{"formula": "hydroxylated m-HfO2(-111) with terminal and bridging OH coverages of 2.3 and 2.3 nm⁻²", "case": "Hf atom (in C13H17Hf; bonded to 11 C, and to O of the surface) of the adsorbed product of the step O-H* + Hf(MeCp)2Me(OMe) → O-Hf(MeCp)2Me* + MeOH, at a coverage of 0.76/nm²", "xc": "HSE06 ΔSCF on r2SCAN+rVV10 geometries", "remark": "its lab check passed, but had no case like this; its calibration, in a metal, may not carry over; the product may have lower forms; less sure for a transition metal in a compound", "Hf 4f7/2 core-level binding energy (CLBE, from the surface's pre-adsorption vacuum level, aligned to one measured peak) [eV]": 20.45}